First-principles data

[PBEsol ΔSCF on r2SCAN+rVV10 geometries] α-cristobalite SiO2(101) with 4.9 single silanols per nm², C atom (in a molecule with no bond to the surface; bonded to 3 H and O; one of 3 alike) of intact adsorbed Si(nPr)(OMe)3, coverage 0.61 per nm² (remark: not checked against measurements): core-level C 1s binding-energy shift (relative to C bonded to 3 H and O in gaseous Si(nPr)(OMe)3, a mean over 3 such atoms) = 0.23 eV